Within r2SCAN+rVV10, a 2-atom Au cluster on α-cristobalite SiO2(101) with 4.9 F per nm² (lowest form found, unreacted with the surface) (remark: this method missed its lab check) is found to have an island binding energy per atom with respect to well-separated adatoms (> 0 if bound) of 1.24 eV, an adatom detachment energy (one atom, final state an isolated adatom) of 2.47 eV, an E_f/atom, referenced to the bulk metal of 2.23 eV and a cohesive energy per atom of the adsorbed cluster, including its bonding to the surface, vs. free atoms (positive = bound) of 1.59 eV.
W_3 on TiN(111) whose next N layer is fully replaced by O (most stable configuration found, no reaction with the surface) was studied in r2SCAN+rVV10 (remark: this method missed its lab check; rests on an intact structure that is metastable against reacting with the surface; an idealized termination), where its island binding energy per atom with respect to well-separated adatoms (> 0 if bound) equals 0.65 eV, its adatom detachment energy (one atom, final state an isolated adatom) equals 1.56 eV, its E_f/atom, referenced to the bulk metal equals 3.84 eV and its cohesive energy per atom of the adsorbed cluster, including its bonding to the surface, vs. free atoms (positive = bound) equals 4.52 eV.
Within PBEsol, a 4-atom Au cluster on Si(111), with one CH3 on each top Si atom (lowest form found, unreacted with the surface) (remark: the same calculation in r2SCAN+rVV10 missed its lab check; may include a change of the surface itself) is found to have an island binding energy per atom with respect to well-separated adatoms (> 0 if bound) of 1.54 eV, an adatom detachment energy (one atom, final state an isolated adatom) of 2.58 eV, an E_f/atom, referenced to the bulk metal of 1.71 eV, a cohesive energy per atom of the adsorbed cluster, including its bonding to the surface, vs. free atoms (positive = bound) of 2.02 eV and an E_2 + E_2 − EN (adsorbed clusters, N the total number of atoms) of 1.30 eV.
Within PBEsol, niobium cluster containing 6 atoms, supported on ruthenium(0001) (most stable configuration found, no reaction with the surface) (remark: the same calculation in r2SCAN+rVV10 missed its lab check; a larger cell may hold a lower, longer shape) is found to have an island binding energy per atom with respect to well-separated adatoms (> 0 if bound) of -0.14 eV, an adatom detachment energy (one atom, final state an isolated adatom) of -0.21 eV, an E_f/atom, referenced to the bulk metal of 0.19 eV, an E_4 + E_2 − EN (adsorbed clusters, N the total number of atoms) of -0.16 eV and an E_3 + E_3 − EN (adsorbed clusters, N the total number of atoms) of -0.37 eV.